- orthorhombic CaAu2 [Imma, orthorhombic]: RPBE + Boltzmann transport (remark: the same calculation in r2SCAN missed its lab check) phonon-limited electrical resistivity along a at 295 K 11.9 μΩ-cm, b-axis phonon-limited resistivity at 295 K 24.3 μΩ-cm, ρc(295 K), phonon-limited 14.6 μΩ-cm, ρph,avg at 295 K (average over directions) 15.4 μΩ-cm